First-principles data

Crystal	Symmetry	System	Method	Remark	Result
CrAg5	C2/m	-	LAK	-	DOS near EF (about ±0.4 eV) 0.307 states/eV per atom; largest single-site spin moment (m_max) 4.067 Bohr magnetons
Ta2TiSi2C5	P3m1	20 GPa	DFT (PBEsol)	-	DOS near EF (about ±0.2 eV) 0.392 states/eV per atom
AlAsS2	P2/c	-	hybrid DFT (HSE06)	doubtful: it includes the strain energy of another functional's geometry	ΔEf -0.5 eV/atom
Mn2RuGaN	P4/mmm	-	WC	-	DOS near EF (about ±0.2 eV) 0.903 states/eV per atom; near-EF spin polarization -11.61 %; largest single-site spin moment (m_max) 2.112 Bohr magnetons